First-principles data

crystal  space group  method  remark  formation energy per atom [eV/atom]  experiment
Ag1 H4 K3  Imm2, orthorhombic  DFT (PBEsol)  -  -0.1  -
Ge1 Si3 W2  Amm2, orthorhombic  DFT (PBEsol)  -  -0.3  -
Bi2 Ru1  C2/m, monoclinic  SCAN  -  0.2  -
Ag3 Pt2  R-3m, rhombohedral  SevenNet-l3i5 (machine-learned potential)  -  0.0  -
Be2 Cd1 Te3  I4/mmm, tetragonal  DFT (LDA)  doubtful: it includes the strain energy of another functional's geometry  0.1  -
Se10 Ti4 Zr1  P-3m1, trigonal  DFT (r2SCAN)  doubtful: it includes the strain energy of another functional's geometry  -1.3  -
monoclinic copper germanium sulfide  Cc, monoclinic  vdW-DF-C09  doubtful: it includes the strain energy of another functional's geometry  -0.5  formation enthalpy = -226 kJ/mol (298 K, EMF)
Sr2Fe2CP2  C2/m  optB88-vdW  doubtful: it includes the strain energy of another functional's geometry  -0.7  -